Within HSE06, C on O's site next to C on O's site in HfZrO4 in Pc (polar orthorhombic phase, Hf and Zr in alternate (001) planes, charge -1, spin 1/2, on the O site with 2 Hf and 2 Zr at a mean 2.19 Å and the O site with 2 Hf and 2 Zr at a mean 2.19 Å, about C1 symmetry, nucleus: Hf with 6 O at 2.04 to 2.28 Å and 1 C at 2.48 Å, 3.55 Å from the atom with the most spin, mean of 2 alike) (remark: this charge is never the stable one) is found to have a local spin population from Voronoi analysis of 0.066 electrons, a s contribution to the site's PAW-sphere spin magnetisation of 0.002 electrons, a spin-up minus spin-down p occupation in the atom's PAW sphere of 0.003 electrons and an atomic d spin population ρd (PAW sphere) of 0.051 electrons.
Within DD-PBE0 on HSE06 geometries, the La_Hf–Cuᵢ pair in monoclinic hafnium oxide (charge -1, spin 1/2, about C1 symmetry, nucleus: Cu with 3 O at 1.94 to 2.23 Å and 4 Hf at 2.59 to 2.77 Å, part of the defect and with the most spin) (remark: this charge is never the stable one) is found to have a local spin population from Voronoi analysis of 0.268 electrons.
Within HSE06, the Y_La–V_O pair in A-lanthanum oxide (charge +1, spin 1/2, on the O site with 6 La at a mean 2.73 Å, about Cs symmetry, nucleus: Y with 6 O at 2.19 to 2.61 Å, part of the defect, 3.97 Å from the atom with the most spin) is found to have a local spin population from Voronoi analysis of 0.106 electrons, a s contribution to the site's PAW-sphere spin magnetisation of 0.004 electrons, a spin-up minus spin-down p occupation in the atom's PAW sphere of 0.017 electrons, an atomic d spin population ρd (PAW sphere) of 0.024 electrons and a f component of the site's PAW-sphere spin magnetisation of 0.002 electrons.
Within PBEsol on HSE06 geometries, Au on Si's site next to In on Si's site in diamond cubic Si in Fd-3m (charge 0, spin 1, about C3v symmetry, nucleus: Si with 4 Si at 2.35 to 2.36 Å, 5.93 Å from the atom with the most spin, mean of 6 alike) (remark: the ground state is unsure) is found to have a local spin population from Voronoi analysis of 0.028 electrons.
Ga on Si's site next to Ga on Si's site in zinc-blende SiGe in F-43m (an ordered alloy, charge -1, spin 1/2, about C2v symmetry, nucleus: Si with 4 Ge at 2.39 to 2.41 Å, 6.1 Å from the atom with the most spin, mean of 4 alike) was studied in DD-PBE0 on HSE06 geometries (remark: the cell is far too small for this state), where its local spin population from Voronoi analysis equals 0.009 electrons.
F on O's site next to Zn on Sn's site in rutile SnO2 in P42/mnm (charge 0, spin 1/2, about Cs symmetry, nucleus: Sn with 6 O at 1.99 to 2.16 Å, 2.16 Å from the atom with the most spin) was studied in PBEsol on HSE06 geometries, where its local spin population from Voronoi analysis equals -0.006 electrons.
Within HSE06, the Mg_Si–Oᵢ pair in β-silicon nitride (charge -1, spin 1/2, about Cs symmetry, nucleus: Si with 4 N at 1.72 to 1.75 Å, 2.76 Å from the atom with the most spin) is found to have a local spin population from Voronoi analysis of 0.000 electrons.
Within PBEsol on HSE06 geometries, Na_In in zinc-blende indium phosphide in F-43m (charge -1, spin 1/2, about C3v symmetry, nucleus: In with 4 P at 2.55 to 2.57 Å, 2.56 Å from the atom with the most spin, mean of 3 alike) is found to have a local spin population from Voronoi analysis of 0.001 electrons.
Within r²SCAN on HSE06 geometries, the C_O–Naᵢ pair in quartz (silica) in P3₂21 (charge 0, spin 1/2, about C1 symmetry, nucleus: Si with 3 O at 1.61 to 1.64 Å and 1 C at 1.82 Å, 1.82 Å from the atom with the most spin) is found to have a local spin population from Voronoi analysis of 0.013 electrons.
The F_O–Hᵢ pair in zircon-type ZrSiO₄ (charge +1, spin 1/2, about C1 symmetry, nucleus: F with 1 Si at 1.66 Å and 2 Zr at 2.35 to 2.54 Å, part of the defect, 2.35 Å from the atom with the most spin) was studied in HSE06 (remark: this charge is never the stable one), where its local spin population from Voronoi analysis equals 0.035 electrons and its spin-up minus spin-down p occupation in the atom's PAW sphere equals 0.003 electrons.
The F_O–N_O pair in θ-alumina (charge +1, spin 1/2, on the O site with 3 Al at a mean 1.83 Å and the O site with 3 Al at a mean 1.79 Å, about C1 symmetry, nucleus: Al with 4 O at 1.86 to 1.99 Å and 1 N at 1.88 Å, 1.88 Å from the atom with the most spin) was studied in HSE06, where its local spin population from Voronoi analysis equals 0.000 electrons, its s contribution to the site's PAW-sphere spin magnetisation equals -0.004 electrons, its spin-up minus spin-down p occupation in the atom's PAW sphere equals -0.004 electrons and its atomic d spin population ρd (PAW sphere) equals 0.002 electrons.
Within PBEsol on HSE06 geometries, the Ge_Zr–Sr_Zr pair in monoclinic zirconia (charge -1, spin 1/2, about C1 symmetry, nucleus: Sr with 7 O at 2.29 to 2.57 Å, part of the defect, 4.45 Å from the atom with the most spin) (remark: this charge is never the stable one) is found to have a local spin population from Voronoi analysis of 0.009 electrons.
Within r²SCAN on HSE06 geometries, Ge on C's site next to a vacancy of C in C in Fd-3m (charge 0, spin 1, about D3d symmetry, nucleus: C with 3 C at 1.51 to 1.53 Å and 1 Ge at 2.02 Å, with the most spin, mean of 6 alike) is found to have a local spin population from Voronoi analysis of 0.227 electrons.
Within HSE06, Mn on Ge's site in rutile GeO2 in P42/mnm (charge -1, spin 2, about D2h symmetry, nucleus: Mn with 6 O at 1.92 to 2.04 Å, part of the defect and with the most spin) is found to have a local spin population from Voronoi analysis of 3.729 electrons, a s contribution to the site's PAW-sphere spin magnetisation of 0.021 electrons, a spin-up minus spin-down p occupation in the atom's PAW sphere of 0.027 electrons and an atomic d spin population ρd (PAW sphere) of 3.686 electrons.
A Si antisite on the C site paired with a vanadium dopant on a Si site in 4H-silicon carbide (4H polytype, charge 0, spin 1/2, on the quasi-cubic site of C and the quasi-cubic site of Si, about C1 symmetry, nucleus: Si with 3 C at 1.88 to 1.89 Å and 1 Si at 2.19 Å, 3.77 Å from the atom with the most spin) was studied in PBEsol on HSE06 geometries, where its local spin population from Voronoi analysis equals 0.011 electrons.
Within r²SCAN on HSE06 geometries, the F_O–F_O pair in Si₂N₂O (disilicon dinitride oxide) in Cmc2₁ (charge -1, spin 1/2, about Cs symmetry, nucleus: F with 2 Si at 1.91 to 1.92 Å, part of the defect, 1.91 Å from the atom with the most spin) (remark: this charge is never the stable one) is found to have a local spin population from Voronoi analysis of 0.086 electrons.